According to rev-vdW-DF2, Ru(cyclo[CH2CHCHCHCHCH]) adsorbate on O-covered Ru(10-15) at 11.8 O atoms per nm² (cell cross-section 1.35 nm^2) (remark: the layer rearranges into a higher form than its reference, and a lower one may exist; the search may have missed a lower arrangement of the layer) has a d_min(Ru_ads-Ru_surf) of 2.62 Å, a longest intra-adsorbate Ru-C bond length of 2.34 Å and a longest carbon-carbon bond length in the adsorbate of 1.51 Å.